DFT results

Within DFT-r2SCAN, ScHf5Co6 (Immm) is found to have a scandium electric field gradient (V_zz) of -0.16 ×10²¹ V/m², a η of the EFG at Sc of 0.59, a magnitude of the Sc quadrupole coupling constant of 0.828 MHz and a highest Sc NQR frequency of 0.171 MHz.
Er2Ge2O7 (P41212) was studied in DFT-r2SCAN, where its average atomic basin volume of erbium from Bader analysis equals 12.5 Å3, its average atomic basin volume of germanium from Bader analysis equals 7.9 Å3 and its average atomic basin volume of oxygen from Bader analysis equals 14.2 Å3.